formula	theory	interfacial work of separation [J/m2]	minimum distance across the interface d_min [angstrom]	interfacial dipole energy [eV]
R-3m NaYS2(10-14) on Fd-3m Si(110), fit 4	r²SCAN+rVV10	0.762	2.26	-1.76